InAlGa2P2Sb2 [P1] was studied in MS2 (remark: doubtful: it includes the strain energy of another functional's geometry), where its E_f equals -0.27 eV per atom. intermetallic LaNi2In [R-3m] was studied in SevenNet-0 (machine-learned potential) (remark: without LO-TO splitting), where its ω_max(Γ) equals 188 cm⁻¹. The (001) facet of intermetallic Zr3NbBi [C2/m] (11.0 Å slab) was studied in DFT-r2SCAN, where its density of states N(E) averaged over approximately E_F ± 0.2 eV equals 1.299 states/eV per atom. Within HSE03, Ta3NbC2N2 [P-6m2] is found to have a density of states N(E) averaged over approximately E_F ± 0.2 eV of 0.455 states/eV per atom. intermetallic Ti2InAl [P4/mmm] was studied in MACE-MPA-0 (machine-learned potential), where its G_Hill equals 65.45 GPa, its Young's modulus (Voigt–Reuss–Hill average) equals 163.9 GPa, its C11 equals 198.3 GPa, its C12 equals 45.84 GPa, its C13 equals 85.36 GPa and its C33 equals 161.5 GPa. Within optB88-vdW, the (010) surface of Pb2CdS2Se [P1] (8.4 Å film) is found to have an ionization potential of 4.98 eV. The (100) surface of Y8Ti [I4/mmm] (10.4 Å film) was studied in DFT-r2SCAN, where its E_surf equals 1.11 J/m². An isolated sheet of HfTaS2Se2 [P2/m] (thickness of 2 layers) was studied in r2SCAN+rVV10 (remark: doubtful), where its work function equals 5.08 eV.